Simulation summary

formula & space group & case & observed & functional & remark & result \\
\hline
orthorhombic CrCS & Pmn2$_1$, no. 31 & - & - & PBEsol & - & electronic DOS in a window of about ±0.2 eV centered on the Fermi energy 0.639 states/eV per atom \\
orthorhombic PtCoSi$_2$ & Pmc2$_1$, no. 26 & +0.75% biaxial strain in the (001) plane & - & optB88-vdW & - & electronic DOS in a window of about ±0.2 eV centered on the Fermi energy 0.217 states/eV per atom \\
rhombohedral CrPC & R$\bar{3}$m, no. 166 & at 2 GPa & - & rev-vdW-DF2 & - & electronic DOS in a window of about ±0.2 eV centered on the Fermi energy 0.668 states/eV per atom \\
CoPtCu & P3m1 & on the lattice of CoNiCu & - & PBEsol & - & electronic DOS in a window of about ±0.2 eV centered on the Fermi energy 0.752 states/eV per atom; spin polarization P close to the Fermi level -58.78 %; highest spin moment of any atom 1.509 μB \\
tetragonal VHf$_3$CN$_3$ & I4mm, no. 107 & +1% biaxial strain in the (001) plane & - & MS2 & doubtful & electronic DOS in a window of about ±0.2 eV centered on the Fermi energy 0.470 states/eV per atom \\
orthorhombic Ir$_5$Re$_3$ & Pmm2, no. 25 & - & - & PBEsol & - & electronic DOS in a window of about ±0.2 eV centered on the Fermi energy 0.709 states/eV per atom \\
rhombohedral AlTi$_4$CN$_4$ & R3m, no. 160 & - & - & SCAN & - & electronic DOS in a window of about ±0.2 eV centered on the Fermi energy 0.305 states/eV per atom \\
hexagonal HfP (hafnium monophosphide) & P6$_3$/mmc, no. 194 & - & - & LDA & - & electronic DOS in a window of about ±0.2 eV centered on the Fermi energy 0.499 states/eV per atom; ⟨v$_F$⟩ 4.994 10⁵ m/s \\
trigonal Pt$_3$TeSe$_5$ & P31m, no. 157 & -1.5% uniaxial strain along [11-20] & - & rev-vdW-DF2 & - & electronic DOS in a window of about ±0.2 eV centered on the Fermi energy 0.295 states/eV per atom; energy relative to the unstrained structure 1.779 meV atom⁻¹; uniaxial tensile stress (negative in compression) -1.731 GPa \\
rhombohedral Zr$_6$CN$_3$ & R3, no. 146 & - & - & PBE & - & electronic DOS in a window of about ±0.2 eV centered on the Fermi energy 0.622 states/eV per atom \\
orthorhombic ordered W$_{0.5}$Mo$_{1.5}$N & Imm2, no. 44 & - & - & r²SCAN+rVV10 & - & electronic DOS in a window of about ±0.2 eV centered on the Fermi energy 0.531 states/eV per atom \\
damiaoite (In$_2$Pt) & - & - & - & r2SCAN & - & electronic DOS in a window of about ±0.2 eV centered on the Fermi energy 0.366 states/eV per atom; ⟨v$_F$⟩ 11.84 10⁵ m/s \\
tetragonal AgCsF$_3$ & I4/mcm, no. 140 & - & - & rSCAN & - & electronic DOS in a window of about ±0.2 eV centered on the Fermi energy 0.215 states/eV per atom \\
hexagonal AsVSe$_4$ & P$\bar{6}$m2, no. 187 & - & - & PBE+D3(BJ) & - & electronic DOS in a window of about ±0.2 eV centered on the Fermi energy 0.340 states/eV per atom; spin polarization P close to the Fermi level -23.94 %; highest spin moment of any atom 0.910 μB \\
Ru6BSi2 & P-62m & - & - & PBE & - & electronic DOS in a window of about ±0.2 eV centered on the Fermi energy 0.818 states/eV per atom \\
rhombohedral CdSiSeTe$_2$ & R3m, no. 160 & -3.6% biaxial strain in the (0001) plane, other dimensions held & - & rVV10 & doubtful: the k-mesh, or the interpolation on it, may be too coarse & electronic DOS in a window of about ±0.2 eV centered on the Fermi energy 0.443 states/eV per atom \\
Ca2CeWS6 & P4/mmm & - & - & PBEsol & doubtful & electronic DOS in a window of about ±0.2 eV centered on the Fermi energy 0.494 states/eV per atom; highest spin moment of any atom 0.510 μB \\
tetragonal ordered Hf$_{0.25}$Ti$_{0.75}$ & P4/mmm, no. 123 & +2.25% shear strain between [110] and [001] & - & PBEsol & - & electronic DOS in a window of about ±0.2 eV centered on the Fermi energy 1.796 states/eV per atom \\
tetragonal Fe$_2$CuAuAs$_2$ & P$\bar{4}$m2, no. 115 & - & - & RPBE & - & electronic DOS in a window of about ±0.2 eV centered on the Fermi energy 0.918 states/eV per atom; spin polarization P close to the Fermi level -53.75 %; highest spin moment of any atom 2.545 μB \\
rocksalt indium mononitride & Fm$\bar{3}$m, no. 225 & - & - & PBE & - & electronic DOS in a window of about ±0.2 eV centered on the Fermi energy 0.025 states/eV per atom; shear modulus (VRH average) 94.84 GPa; polycrystalline Young's modulus (Hill) 236.5 GPa; energy difference ΔE with respect to the wurtzite phase 217.2 meV atom⁻¹; ν (Hill average) 0.247; v$_L$ (polycrystal) 5.907 km s⁻¹ \\
hexagonal PdCeCd & P$\bar{6}$2m, no. 189 & on the lattice of MgCePd & - & PBEsol & - & electronic DOS in a window of about ±0.2 eV centered on the Fermi energy 2.779 states/eV per atom; spin polarization P close to the Fermi level 59.45 %; highest spin moment of any atom 0.534 μB \\
rhombohedral CdHg$_2$AgY$_4$ & R$\bar{3}$m, no. 166 & on the lattice of Y4AgHg2In & - & r²SCAN+SOC & - & electronic DOS in a window of about ±0.2 eV centered on the Fermi energy 0.612 states/eV per atom \\
HfTaN2 & P-6m2 & - & - & RPBE+SOC & - & electronic DOS in a window of about ±0.2 eV centered on the Fermi energy 0.319 states/eV per atom; ⟨v$_F$⟩ 4.887 10⁵ m/s \\
rhombohedral ordered Hf$_{0.5}$Zr$_{0.5}$W$_{0.5}$Mo$_{1.5}$ & R3m, no. 160 & - & - & optB86b-vdW & - & electronic DOS in a window of about ±0.2 eV centered on the Fermi energy 0.515 states/eV per atom \\
orthorhombic ordered PdGe$_{0.5}$Si$_{0.5}$ & Pmn2$_1$, no. 31 & +1% biaxial strain in the (100) plane & - & vdW-DF-cx & - & electronic DOS in a window of about ±0.2 eV centered on the Fermi energy 0.255 states/eV per atom \\
L11 CuNi & - & -3.6% biaxial strain in the (0001) plane, other dimensions held & - & PBEsol & - & electronic DOS in a window of about ±0.2 eV centered on the Fermi energy 0.747 states/eV per atom; ⟨v$_F$⟩ 3.945 10⁵ m/s; energy relative to the unstrained structure 50.64 meV atom⁻¹; mean in-plane stress (negative in compression) -21.99 GPa \\
CaF2-type nickel disilicide & - & +1% biaxial strain in the (110) plane & - & optB88-vdW & - & electronic DOS in a window of about ±0.2 eV centered on the Fermi energy 0.292 states/eV per atom; ⟨v$_F$⟩ 6.873 10⁵ m/s \\
Pt3PdGeSi3 & Pm & - & - & PW91 & - & electronic DOS in a window of about ±0.2 eV centered on the Fermi energy 0.249 states/eV per atom \\
MgLa2Ge2 & P4/mbm & - & - & r2SCAN & - & electronic DOS in a window of about ±0.2 eV centered on the Fermi energy 0.312 states/eV per atom \\
tetragonal CoO (cobaltous oxide) & P4$_2$/mmc, no. 131 & - & CoO (NaCl type): ordered moment 3.8 μB (for Co, low temperature, type 2 structure, moment 11.5 deg from [001], neutron diffraction) & WC & - & electronic DOS in a window of about ±0.2 eV centered on the Fermi energy 1.088 states/eV per atom; ⟨v$_F$⟩ 1.646 10⁵ m/s; spin polarization P close to the Fermi level -63.54 %; highest spin moment of any atom 0.376 μB \\
monoclinic SnIn$_4$Ag$_5$ & Cm, no. 8 & -2% biaxial strain in the (010) plane & - & r²SCAN+D3(BJ) & - & electronic DOS in a window of about ±0.2 eV centered on the Fermi energy 0.327 states/eV per atom \\
FeNi & Pm-3m & - & Fe0.5Ni0.5 (alloy, Fm-3m): ordered moment 2.54 μB (single crystal, for Fe, 300 K, disordered, neutron scattering) & PBE & - & electronic DOS in a window of about ±0.2 eV centered on the Fermi energy 1.591 states/eV per atom; ⟨v$_F$⟩ 2.701 10⁵ m/s; spin polarization P close to the Fermi level -78.60 %; highest spin moment of any atom 2.797 μB \\